DFT-PBE gives Li2ZnTaO4 (P-6m2) a density of 5.926 g/cm³, a mean distance to the nearest neighbour of 1.961 Å, a lattice constant a of 3.504 Å, a lattice constant c of 8.544 Å and a mean distance from the Ta site to its 5 nearest neighbours of 1.989 Å.
DFT-PBE gives HfTaMoC3 (#15) a density of 12.00 g/cm³, a mean distance to the nearest neighbour of 2.219 Å, a lattice constant a of 5.510 Å, a lattice constant b of 9.522 Å, a lattice constant c of 5.499 Å and a β of the conventional cell of 109.5 °.
DFT-PBEsol predicts that BaCoPtAs2 (#119) (remark: not the ground state) has a density of 8.747 g/cm³, a mean distance to the nearest neighbour of 2.619 Å, a lattice constant a of 4.050 Å, a lattice constant c of 12.53 Å and a mean distance from the Pt site to its 4 nearest neighbours of 2.430 Å.
DFT-PBEsol gives SnZn3O4 (#123) a density of 6.764 g/cm³, a mean distance to the nearest neighbour of 2.074 Å, a lattice constant a of 3.239 Å, a lattice constant c of 8.864 Å and a mean distance from the Sn site to its 6 nearest neighbours of 2.336 Å.
DFT-PBEsol gives Ga2AlAs3 (Imm2) (remark: doubtful) a density of 4.754 g/cm³.
DFT-PBE gives face-centered cubic columbium a density of 8.264 g/cm³, a mean distance to the nearest neighbour of 2.978 Å, a lattice constant a of 4.211 Å and a mean distance from the Nb site to its 12 nearest neighbours of 2.978 Å. In the lab, Nb (bc cubic, Im-3m) shows a density of 8.57 g/cm³ (293 K).
DFT-PBEsol gives Sc2GaIn3N6 (#8) a density of 6.981 g/cm³, a mean distance to the nearest neighbour of 2.206 Å, a lattice constant a of 14.02 Å, a lattice constant b of 3.223 Å, a lattice constant c of 6.374 Å and a β of the conventional cell of 103.6 °.
DFT-PBEsol predicts that ZnSiAs2 (P4/mmm) has a density of 6.007 g/cm³, a mean distance to the nearest neighbour of 2.810 Å, a lattice constant a of 3.415 Å, a lattice constant c of 5.767 Å and a mean distance from the As site to its 14 nearest neighbours of 2.995 Å. When ZnSiAs2 (I-42d) is measured, the density is 4.69 g/cm³ (298 K, pycnometry).
DFT-PBEsol predicts that PdCo2Ni (#123) has a density of 10.17 g/cm³, a mean distance to the nearest neighbour of 2.477 Å, a lattice constant a of 2.540 Å, a lattice constant c of 7.158 Å and a mean distance from the Pd site to its 12 nearest neighbours of 2.591 Å.
DFT-PBEsol gives MnCo (#123) a density of 9.156 g/cm³, a mean distance to the nearest neighbour of 2.436 Å, a lattice constant a of 2.436 Å, a lattice constant c of 3.479 Å and a mean distance from the Co site to its 12 nearest neighbours of 2.444 Å.
DFT-PBEsol predicts that KAgH2O2 (#28) has a density of 4.205 g/cm³, a mean distance to the nearest neighbour of 1.476 Å, a lattice constant a of 6.990 Å, a lattice constant b of 6.616 Å, a lattice constant c of 3.091 Å and a mean distance from the K site to its 10 nearest neighbours of 2.772 Å.
DFT-PBEsol gives cubic perovskite CsHgF3 ((001) in-plane biaxial strain of +2.4%) a density of 6.557 g/cm³, a mean distance to the nearest neighbour of 2.487 Å, a shortest distance from Cs to its first shell of neighbours of 3.249 Å, a longest distance from Cs to its first shell of neighbours of 3.316 Å and a strain normal to the (001) plane of -1.772 %.
DFT-PBE gives Ca3Zn2O5 (#166) a density of 4.451 g/cm³, a mean distance to the nearest neighbour of 2.289 Å, a lattice constant a of 3.301 Å, a lattice constant c of 39.27 Å and a mean distance from the Ca site to its 6 nearest neighbours of 2.361 Å.
DFT-PBEsol gives delta-tantalum(III) nitride a density of 15.43 g/cm³, a mean distance to the nearest neighbour of 2.189 Å, a lattice constant a of 4.379 Å and a shortest distance from Ta to another atom of 2.189 Å. Experiment gives TaN (Fm-3m) a density of 15.6 g/cm³ (δ, fcc) and a = 4.33 Å (cubic).
PBE+D3(BJ) gives WReS2Te2 (#6) a density of 9.143 g/cm³, a mean distance to the nearest neighbour of 2.495 Å, a lattice constant a of 5.786 Å, a lattice constant b of 3.249 Å, a lattice constant c of 13.35 Å and a β of the conventional cell of 93.84 °.
DFT-PBE gives HfSi2N4 (#6) a density of 5.568 g/cm³, a mean distance to the nearest neighbour of 1.798 Å, a lattice constant a of 7.854 Å, a lattice constant b of 3.084 Å, a lattice constant c of 7.868 Å and a β of the conventional cell of 114.5 °.
DFT-PBEsol gives Mg3S2Se (#139) a density of 3.262 g/cm³, a mean distance to the nearest neighbour of 2.579 Å, a lattice constant a of 3.732 Å, a lattice constant c of 15.79 Å and a mean distance from the Mg site to its 6 nearest neighbours of 2.637 Å.
DFT-PBE predicts that ruthenium monosilicide (#216) has a density of 5.713 g/cm³, a mean distance to the nearest neighbour of 2.301 Å, a lattice constant a of 5.315 Å and a shortest distance from Ru to another atom of 2.301 Å. When RuSi (cubic) is measured, the density is 8.246 g/cm³.
DFT-PBEsol predicts that AlBNP (#25) has a density of 3.102 g/cm³, a mean distance to the nearest neighbour of 1.787 Å, a lattice constant a of 2.750 Å, a lattice constant b of 3.381 Å, a lattice constant c of 4.765 Å and a mean distance from the P site to its 2 nearest neighbours of 2.015 Å.
DFT-r2SCAN gives HfCo3 (#166) a density of 11.49 g/cm³, a mean distance to the nearest neighbour of 2.500 Å, a lattice constant a of 5.271 Å, a lattice constant c of 19.20 Å and a mean distance from the Co site to its 12 nearest neighbours of 2.622 Å.
DFT-r2SCAN predicts that Hf3ZrO8 (#38) has a density of 9.472 g/cm³, a mean distance to the nearest neighbour of 2.055 Å, a lattice constant a of 3.572 Å, a lattice constant b of 7.141 Å, a lattice constant c of 10.37 Å and a mean distance from the Zr site to its 4 nearest neighbours of 2.070 Å.
DFT-PBE gives CuZn5O6 (P31m) a density of 5.446 g/cm³, a mean distance to the nearest neighbour of 1.998 Å, a lattice constant a of 5.688 Å, a lattice constant c of 5.293 Å and a mean distance from the Cu site to its 4 nearest neighbours of 2.010 Å.
DFT-PBEsol gives C (Fd-3m) a density of 3.546 g/cm³, a mean distance to the nearest neighbour of 1.540 Å, a lattice constant a of 3.557 Å and a mean distance from the C site to its 4 nearest neighbours of 1.540 Å. Measurements on C (Fd-3m) find a density of 3.52 g/cm³ (diamond, CVD) and a = 3.56 Å (diamond).
DFT-r2SCAN gives zinc-blende cadmium(II) telluride (#216) ((001) in-plane biaxial strain of -1.5%) a density of 5.712 g/cm³, a mean distance to the nearest neighbour of 2.831 Å, a shortest distance from Te to its first shell of neighbours of 2.831 Å, a longest distance from Te to its first shell of neighbours of 2.831 Å and a strain normal to the (001) plane of 1.979 %. Measurements on unstrained CdTe (zincblende, F-43m) find a density of 5.8 g/cm³ (300 K).
DFT-PBEsol predicts that CoCu (#187) has a density of 9.241 g/cm³, a mean distance to the nearest neighbour of 2.467 Å, a lattice constant a of 2.467 Å, a lattice constant c of 4.177 Å and a mean distance from the Cu site to its 12 nearest neighbours of 2.497 Å.
DFT-PBE predicts that Mg2Ni2Sn (P4/mbm) has a density of 5.583 g/cm³, a mean distance to the nearest neighbour of 2.590 Å, a lattice constant a of 6.569 Å, a lattice constant c of 3.925 Å and a mean distance from the Mg site to its 6 nearest neighbours of 2.754 Å.
PBE+D3(BJ) gives Sn3SSe4Te (#156) a density of 5.934 g/cm³, a mean distance to the nearest neighbour of 2.733 Å, a lattice constant a of 3.842 Å, a lattice constant c of 18.21 Å and a mean distance from the Sn site to its 6 nearest neighbours of 2.749 Å.
DFT-PBE predicts that Pt5B (#139) has a density of 18.59 g/cm³, a mean distance to the nearest neighbour of 2.280 Å, a lattice constant a of 3.224 Å, a lattice constant c of 16.95 Å and a mean distance from the Pt site to its first shell of neighbours of 2.580 Å.
DFT-PBEsol predicts that CuNi4GaSe8 (F-43m) (+1.5% biaxial strain in the (110) plane) has a density of 6.386 g/cm³, a mean distance to the nearest neighbour of 2.401 Å, a shortest distance from Cu to its first shell of neighbours of 2.398 Å and a longest distance from Cu to its first shell of neighbours of 2.407 Å.
DFT-PBE gives TaAl (#166) a density of 9.950 g/cm³, a mean distance to the nearest neighbour of 2.890 Å, a lattice constant a of 2.922 Å, a lattice constant c of 14.08 Å and a mean distance from the Ta site to its 12 nearest neighbours of 2.906 Å.
DFT (LDA) gives Sr2ZrTiO6 (#38) a density of 5.315 g/cm³, a mean distance to the nearest neighbour of 2.049 Å, a lattice constant a of 7.881 Å, a lattice constant b of 5.677 Å, a lattice constant c of 5.730 Å and a mean distance from the Zr site to its 6 nearest neighbours of 2.038 Å.
DFT-PBE predicts that Sn2STe (#123) has a density of 5.654 g/cm³, a mean distance to the nearest neighbour of 3.076 Å, a lattice constant a of 4.350 Å, a lattice constant c of 6.163 Å and a mean distance from the Sn site to its 6 nearest neighbours of 3.078 Å.